DFT results

formula & space group & case & functional & remark & result \\
\hline
wurtzite AlN & P63mc & C on Al's site, charge -1, C relaxed off the site, no free-carrier scattering, 1e20 defects/cm³ & r²SCAN + T-matrix and Boltzmann transport & this method missed its lab check on dopants that give free carriers; the defect's scattering is probably a little low & in-plane (⊥ c) lattice thermal conductivity at 300 K 184 W/(m·K); c-axis lattice thermal conductivity κL at 300 K 175 W/(m·K) \\
TiN & Fm-3m & Mn on Ti's site & PBEsol on r²SCAN geometries & not checked against measurements & E_sol(Mn), μ_Mn = E_bulk(Mn), μ_Ti = E_bulk(Ti) 3.65 eV \\
CH2NH on the Mo/Si-terminated (110) surface of tetragonal MoSi2 & - & - & rev-vdW-DF2 & - & d(N–H) in the adsorbate 1.03 Å \\
N2O on bare C54-phase TiSi2(001) & - & not dissociated, surface concentration 0.64E14 cm-2 & rev-vdW-DF2 & not checked against measurements; the thin slab distorts; the surface is metastable, as it has a lower form; at best metastable, as a reacted form is lower in r2SCAN+rVV10 & adsorption energy, negative when adsorption is favourable -2.75 eV \\
non-crystalline In-Ga oxide of metal composition In:Ga = 1:5 & - & In atom (neighbours O at 2.05, 2.10, 2.11, 2.16, 2.25 and 2.36 Å; nearest metal Ga at 3.00 Å), no defects, quench #1 & HSE06 ΔSCF on r²SCAN geometries & not checked against measurements; a learned potential made the glass & In 3d core-level binding energy shift relative to the In average in the defect-free film -0.39 eV \\
bond cleavage in Si2H6* to yield SiH3SiH2* and H* on Rh(111) with an acetylacetonate adlayer of 1.9 ligands nm⁻² & - & 1.57 nm² cell, acac: acetylacetonate & harmonic transition-state theory on r²SCAN+rVV10//rev-vdW-DF2 & the same calculation in rev-vdW-DF2 missed its lab check on clean surfaces' barriers; an adsorbed state may be short-lived; only a state on top of the layer, and a chemisorbed one may have been missed; it may split as it lands; the saddle is mainly another motion than the bond's breaking; the slab's lower magnetic state isn't used & log10 of the forward rate constant in s⁻¹ at 200 °C 7.8; log10 of the forward rate constant in s⁻¹ at 300 °C 8.3; log10 of the forward rate constant in s⁻¹ at 400 °C 8.7 \\
elementary step HCOOH* → HCO* + OH* over Mo(110) in the presence of 2.7 preadsorbed CH2CHCH2 species per nm² & - & supercell area of 1.12 nm² & r²SCAN+rVV10//rev-vdW-DF2 & the same calculation in rev-vdW-DF2 missed its lab check on clean surfaces' barriers & reverse barrier referenced to the products adsorbed separately 1.93 eV; ETS − E(gas-phase reactant) -1.43 eV; ΔETS relative to the clean surface (gas-phase reference for both) 0.22 eV \\
a-InGaZnO4 & - & O atom (neighbours Ga at 1.81 Å (which has 4 O), Zn at 1.97 Å (4 O), In at 2.08 Å (6 O)), non-defective cell, melt-quench realization 6, spectrum broadened by 1 eV, photon energies calibrated using the experimental ZnO peak & LAK with a full core hole on r²SCAN geometries & such values missed their lab check; a learned potential made the glass & photon energy at which the O K-edge absorption cross section first reaches 0.25 Mb 531.93 eV; center of mass of the O K-edge XAS spectrum between 528 and 548 eV 538.53 eV; energy of the 1st of 4 peaks in the oxygen K-edge X-ray absorption spectrum 533.9 eV; O K-edge photoabsorption peak location (no. 2 of 4) 535.4 eV; O K-edge absorption peak energy (3rd of 4 peaks) 537.8 eV; O K-edge XAS peak position (4th of 4 peaks) 545.9 eV \\